Simulation summary

We ran DFT (r2SCAN) on In and La on each other's sites in LaIn2 in Imma (charge: 0) and found that its energy to exchange two nearby atoms is 2.39 eV.
When the 193Ir Mössbauer spectrum of Mg8Ir2Zn in C2/m is calculated with DFT (r2SCAN), the quadrupole splitting (Ir) is -1.18 mm/s, the field gradient Vzz (Ir) is -7.65 ×10²¹ V/m² and the field gradient's asymmetry (Ir) is 0.05.
When hexagonal cadmium sulfide in #186 is calculated with r²SCAN + spin-orbit coupling, the undoped conductivity over relaxation time (c, 900 K) is 0.00034 ×10¹⁸ per Ω m s.
We ran DFT (r2SCAN) on cubic CuSnBi in #216 and found that its states at Fermi level with spin-orbit coupling is 0.36 per eV per atom.
We ran DFT (r2SCAN) on monoclinic Ag3IrF6 in #14 and found that its field gradient Vzz (Ir) is 3.05 ×10²¹ V/m², its field gradient's asymmetry (Ir) is 0.30, its quadrupole coupling size (Ir) is 60.2 MHz and its highest NQR line (Ir) is 30.5 MHz.
We ran DFT (r2SCAN) on tetragonal Ti3MnIr2 in #123 and found that its field gradient Vzz (Ir) is -6.96 ×10²¹ V/m² and its field gradient's asymmetry (Ir) is 0.00.
We ran r²SCAN+rVV10 on MgTe2(100) (Pa-3) on top of In2O3(100) (Ia-3) and found that its work of separation is 1.12 J/m² and its interface dipole is -0.41 eV.
When cubic TiCoNiSi in #216 is calculated with r²SCAN + spin-orbit coupling, the orbital moments (spins along [1 −1 1], Ti) is 0.009 μB, the orbital moments (spins along [110], Ti) is -0.002 μB and the orbital moments (spins along [110], Co) is 0.039 μB.
We ran r²SCAN + spin-orbit coupling on monoclinic Co2Ni2Pt3 in #12 and found that its orbital moments (spins along [0.11 0 1], Co) is 0.077 μB, its orbital moments (spins along [0.11 0 1], Ni) is 0.035 μB, its orbital moments (spins along b, Co) is 0.061 μB and its orbital moments (spins along b, Ni) is 0.020 μB.
When 197Au Mössbauer spectroscopy of monoclinic Au2Ga2Se3S in #5 is calculated with DFT (r2SCAN), the quadrupole splitting (Au) is -4.14 mm/s, the field gradient Vzz (Au) is -38.6 ×10²¹ V/m² and the field gradient's asymmetry (Au) is 0.26.
When LaScSb in I4/mmm is calculated with r²SCAN+rVV10, the formation energy with spin-orbit coupling is -1.048 eV/atom and the states at Fermi level with spin-orbit coupling is 0.71 per eV per atom.
We ran DFT (r2SCAN) on hexagonal Y2PtAl3 in #194 and found that its field gradient Vzz (Pt) is 3.31 ×10²¹ V/m² and its field gradient's asymmetry (Pt) is 0.00.
We ran DFT (r2SCAN) on tetragonal Sc3MgRh2 in #123 and found that its mean Bader charge (Mg) is -0.16 e.
We ran r²SCAN + spin-orbit coupling on tetragonal Rh3PdPt12 in #123 and found that its magnetic anisotropy constant is -1.59 MJ/m³ and its magnetic anisotropy energy is -0.80 meV per magnetic atom.
We ran r²SCAN + spin-orbit coupling on orthorhombic V5Mn in #65 and found that its magnetic anisotropy constant is 0.011 MJ/m³ and its magnetic anisotropy energy is 0.0014 meV per magnetic atom.
When tetragonal MnAu4Zn2 in #139 is calculated with r²SCAN + spin-orbit coupling, the magnetic anisotropy constant is -1.04 MJ/m³ and the magnetic anisotropy energy is -0.79 meV per magnetic atom.